Computed values

## gas-phase ion-pair formation e⁻ + SnF4(py) → SnF4⁻ + pyridine⁺ + e⁻, py: pyridine
B2GP-PLYP-D3(BJ)//ωB97X-D3(BJ) results
remark: not checked against measurements
thermochemical threshold energy at 0 K: 8.02 eV

## In-substituted wurtzite Al0.83Sc0.17N (12.5% cation-site substitution), stress-free, one quasi-random Al34Sc8In6N48 cell
DFT-HSE06 results
static permittivity perpendicular to c (at fixed strain): 8.91
static permittivity along c (at fixed strain): 11.08

## bare Mo(110) versus amorphous SiO2 with 4.1 OH per nm², initial uptake of Mo(CO)6 after the inhibitor pyrrole (100 Pa; a full layer wherever it stays), precursor at 10 Pa
transition-state theory on r2SCAN+rVV10 (no better than guessing on published processes) results
remark: this method missed its lab check on sticking probabilities; first steps on ideal surfaces, not a film's selectivity; one patch of a glass that a learned potential made; the slab has a lower form; this approach missed its lab check on selectivity; uptake on Mo(110) may be too low; uptake on SiO2 is rough
log10 of the uptake rate on Mo(110) over that on SiO2 (150 °C): -2.0
log10 of the uptake rate on Mo(110) over that on SiO2 (250 °C): -2.2
log10 of the uptake rate on Mo(110) over that on SiO2 (350 °C): -2.4

## amorphous C96H54 (a-C:H, [H] = 36 at.%), one CO molecule, at one cell's bottleneck, centred 1.78 Å from the nearest atom of the undisturbed glass, closest contact C to H 1.85 Å
r2SCAN+rVV10 results
remark: the glass is a bond-switching model; for the intact gas, which may also react with the glass; a lower path may be missing
length of the hop over the barrier: 4.8 Å
largest net move of an atom of the glass in the hop over the barrier: 0.7 Å
barrier of that single hop from its shallower side (at coarser settings): 0.70 eV
barrier of that single hop from its deeper side (at coarser settings): 0.72 eV